Calculated properties

LDA gives TiZr6N7 [R-3m, rhombohedral] (+1% biaxial strain in the (0001) plane) a near-Fermi-level density of states (DOS, window half-width ≈ 0.4 eV) of 0.339 states/eV per atom, an energy relative to the unstrained structure of 3.232 meV atom⁻¹ and an average in-plane normal stress (+ tensile, − compressive) of 4.608 GPa. PBEsol gives Mn3S2Se [I-4m2] (no spin) a near-Fermi-level density of states (DOS, window half-width ≈ 0.4 eV) of 1.085 states/eV per atom and an E − EFM (FM-initialized reference) of 179.9 meV per Mn atom. PBEsol predicts that H3Cu2O3Br [R-3m] has a near-Fermi-level density of states (DOS, window half-width ≈ 0.4 eV) of 0.429 states/eV per atom. PBEsol predicts that Ni2PAs [Amm2, orthorhombic] (-1% biaxial strain in the (001) plane) has a near-Fermi-level density of states (DOS, window half-width ≈ 0.4 eV) of 0.531 states/eV per atom, an energy relative to the unstrained structure of 1.879 meV atom⁻¹ and an average in-plane normal stress (+ tensile, − compressive) of -2.215 GPa. SCAN predicts that Sn2CuAu [R-3, rhombohedral] (+2% biaxial strain in the (0001) plane) has a near-Fermi-level density of states (DOS, window half-width ≈ 0.4 eV) of 0.314 states/eV per atom. LDA gives NbZr3O8 [Pmm2, orthorhombic] (remark: doubtful) a near-Fermi-level density of states (DOS, window half-width ≈ 0.4 eV) of 0.306 states/eV per atom. revTPSS gives YBa2Cu3O7 [Pmmm] (remark: doubtful) a near-Fermi-level density of states (DOS, window half-width ≈ 0.4 eV) of 0.297 states/eV per atom. LDA gives NiCuO2 [Pmmm, orthorhombic] a near-Fermi-level density of states (DOS, window half-width ≈ 0.4 eV) of 0.910 states/eV per atom and a highest spin magnetic moment among all atomic sites of 0.000 μ_B. PBE predicts that Ni3Ti4P8 [P-4m2, tetragonal] (-1.6% biaxial strain in the (001) plane) has a near-Fermi-level density of states (DOS, window half-width ≈ 0.4 eV) of 0.460 states/eV per atom, an energy relative to the unstrained structure of 6.226 meV atom⁻¹ and an average in-plane normal stress (+ tensile, − compressive) of -4.107 GPa. PBEsol gives VThB4 [Cmmm, orthorhombic] a near-Fermi-level density of states (DOS, window half-width ≈ 0.4 eV) of 0.268 states/eV per atom, a Voigt–Reuss–Hill shear modulus of 193.3 GPa, a Hill-averaged Young's modulus of 450.8 GPa, a Poisson's ratio (Voigt–Reuss–Hill average) of 0.166, a vL (polycrystal) of 7.565 km s⁻¹ and a transverse acoustic velocity vT in polycrystalline form of 4.787 km s⁻¹. PBE gives Sn3PtP2 [P1, triclinic] a near-Fermi-level density of states (DOS, window half-width ≈ 0.4 eV) of 0.167 states/eV per atom. PBE+D3(BJ) gives NaSbSTe [Pmm2, orthorhombic] (at 4 GPa) (remark: doubtful) a near-Fermi-level density of states (DOS, window half-width ≈ 0.4 eV) of 0.235 states/eV per atom. PBEsol gives RuTaO4 [P2_1/c, monoclinic] (+2.4% uniaxial strain along [001]) (remark: doubtful) a near-Fermi-level density of states (DOS, window half-width ≈ 0.4 eV) of 0.540 states/eV per atom and an electron spin polarization in an energy window around EF of -26.17 %. PBEsol gives Si2GeSn [Cm] a near-Fermi-level density of states (DOS, window half-width ≈ 0.4 eV) of 0.121 states/eV per atom. PBE gives Co2Si-type Ni2Ge (-1% biaxial strain in the (100) plane) a near-Fermi-level density of states (DOS, window half-width ≈ 0.4 eV) of 0.472 states/eV per atom, an energy relative to the unstrained structure of 1.725 meV atom⁻¹ and an average in-plane normal stress (+ tensile, − compressive) of -2.438 GPa. PBE predicts that TaNb3S8 [Cmmm] has a near-Fermi-level density of states (DOS, window half-width ≈ 0.4 eV) of 0.527 states/eV per atom. rev-vdW-DF2 predicts that Ge2Sc2Te5 [P-3m1] (P-3m1 order with 0% unlike pairs) has a near-Fermi-level density of states (DOS, window half-width ≈ 0.4 eV) of 0.522 states/eV per atom and a ΔE relative to the P-3m1 ordered structure (29% unlike pairs) of 70.42 meV atom⁻¹. PBEsol predicts that TiSiGe [C2/m, monoclinic] (+1.2% biaxial strain in the (001) plane) has a near-Fermi-level density of states (DOS, window half-width ≈ 0.4 eV) of 0.351 states/eV per atom, an energy relative to the unstrained structure of 2.785 meV atom⁻¹ and an average in-plane normal stress (+ tensile, − compressive) of 2.846 GPa. PBE gives Ti6CN5 [C2/m] (+1.5% biaxial strain in the (100) plane) a near-Fermi-level density of states (DOS, window half-width ≈ 0.4 eV) of 0.383 states/eV per atom, an energy relative to the unstrained structure of 7.291 meV atom⁻¹ and an average in-plane normal stress (+ tensile, − compressive) of 7.994 GPa. PBEsol gives Co3Rh3ScP4 [Pm, monoclinic] (-3.6% uniaxial strain along [010]) a near-Fermi-level density of states (DOS, window half-width ≈ 0.4 eV) of 0.597 states/eV per atom, an energy relative to the unstrained structure of 11.70 meV atom⁻¹ and a tension-positive uniaxial stress of -7.979 GPa. PBEsol gives AlW6SiC4 [P-6m2, hexagonal] (+1% uniaxial strain along [1-100]) a near-Fermi-level density of states (DOS, window half-width ≈ 0.4 eV) of 0.599 states/eV per atom, an energy relative to the unstrained structure of 1.089 meV atom⁻¹ and a tension-positive uniaxial stress of 2.964 GPa. PBEsol gives Ti3Nb2Al3 [P63/mcm] (+1.5% biaxial strain in the (10-10) plane) a near-Fermi-level density of states (DOS, window half-width ≈ 0.4 eV) of 0.886 states/eV per atom, an energy relative to the unstrained structure of 2.511 meV atom⁻¹ and an average in-plane normal stress (+ tensile, − compressive) of 2.244 GPa. revPBE gives MnFe2Pd4Pt5 [Pmm2] (+2% uniaxial strain along [010]) a near-Fermi-level density of states (DOS, window half-width ≈ 0.4 eV) of 0.861 states/eV per atom, an electron spin polarization in an energy window around EF of -21.46 % and a highest spin magnetic moment among all atomic sites of 3.790 μ_B. LDA predicts that W2O5 [Cmmm, orthorhombic] has a near-Fermi-level density of states (DOS, window half-width ≈ 0.4 eV) of 0.261 states/eV per atom.